Simulation summary

compound  space group  system  theory  remark  result
MgLa₂YO  No. 123  -  r2SCAN  -  lattice parameter a 5.203 Å; unit cell dimension c 4.719 Å
Ni₂TlSe₂  No. 139  (101) surface, slab thickness = 11.0 Å  PET-OMAD-S (machine-learned potential)  -  surface energy σ 0.42 J/m2
La2Ni2GeSi  P-6m2  -  BEEF-vdW  -  density of states N(E) averaged over approximately E_F ± 0.2 eV 0.945 states/eV per atom
CaMg₂S₃  No. 71  (010) surface, slab thickness = 8.1 Å  HSE06  -  calculated band gap E_g 4.10 eV
CrRu₃Al₂  No. 65  -  OFR2  -  ΔH_f -0.45 eV per atom
Pb3Ga3Ge2SbO14  P321  neutral Ga vacancy, 46-atom cell, from the pure elements  LDA  doubtful: it includes the strain energy of another functional's geometry  E_form 9.24 eV
Pd₇SnP₂  No. 69  (110) surface, slab thickness = 7.9 Å  PET-OMat-S (machine-learned potential)  -  surface energy σ 1.03 J/m2
CoCrP₂  No. 11  (001) surface, slab thickness = 11.6 Å  LDA  -  calculated band gap E_g 0.00 eV